## monoclinic HfO2 [P21/c], F on O's site next to Sn on Hf's site, charge 0, spin 1/2, on the O site with 3 Hf at a mean 2.08 Å, about C1 symmetry, nucleus: O with 3 Hf at 2.09 to 2.20 Å, 2.55 Å from the atom with the most spin
HSE results
remark: this charge is never the stable one
principal ¹⁷O hyperfine value (smallest in size): -45.7 MHz
principal ¹⁷O hyperfine value (middle in size): -45.7 MHz
principal ¹⁷O hyperfine value (largest in size): -73.9 MHz
core-polarization part of the isotropic ¹⁷O hyperfine coupling: 7.02 MHz